Formula & Space group & Theory & Centroid of the occupied Sb 5s PDOS (E$_F$ = 0) [eV] & n(Sb 5p) per atom summed over filled states & Centroid of the occupied Sb 5p PDOS (E$_F$ = 0) [eV] \\
\hline
ScLa$_3$Sb$_5$ & P6$_3$/mcm & r²SCAN+rVV10 & -8.91 & 3.5 & -2.14 \\